DFT results

r2SCAN+rVV10 predicts that antipolar orthorhombic Pbca Hf0.5Zr0.5O2 with a scandium cation fraction of 6.25% and a compensating oxygen-vacancy concentration of 1.56% of O sites (clamped to the polar phase's (001) plane at +1% biaxial strain, in its own lowest orientation, one quasi-random Hf15Zr15Sc2O63 cell) has a mean Bader net atomic charge on scandium of 2.12 e, a mean Bader net atomic charge on hafnium of 2.73 e, a mean Bader net atomic charge on zirconium of 2.69 e and a mean Bader net atomic charge on oxygen of -1.36 e.